* SrNiSi3 (I4mm): DFT-r2SCAN volume 17.0 Å³/atom
* trigonal Pt₇Te₂Se₆ (No. 164): rev-vdW-DF2 formation energy -0.29 eV/atom
* tetragonal tantalum vanadium oxide TaV₇O (No. 119), (310)-oriented surface: DFT-PBEsol (remark: perhaps lowered by a distortion) surface energy 3.15 J/m2
* Sn5PoTe4 (R3m): r2SCAN+rVV10 formation energy -0.26 eV/atom
* rhombohedral Mg₃B₂O₂ (No. 166): phonons alone in r2SCAN, at 300 K mean free path of electrons at 300 K in r2SCAN 11.4 nm
* PbNb2O6 (P-3), (0001) surface: DFT-r2SCAN (remark: may be polar) surface energy 1.30 J/m2
* Ti3NbC2N2 (R-3m), spin-orbit: if heavy: linear response in r2SCAN electron-phonon coupling λ 0.67
* orthorhombic SrB₂O₄ (No. 56): DFT-HSE06 theoretical band gap 7.38 eV
* PbS (P4/ncc), (001) surface: r2SCAN+rVV10 surface energy 0.23 J/m2
* orthorhombic intermetallic YbMg₅Pd (No. 63): DFT-r2SCAN volume 22.3 Å³/atom
* Mg3Rh4Al (Im-3m), pair: Al Mg: a learned potential, in random cells that it relaxed and DFT didn't ordering energy by a learned potential, in cells that it relaxed and DFT didn't -4 meV per atom
* PbFCl-type CaBrF (P4/nmm): r2SCAN+rVV10 volume 19.8 Å³/atom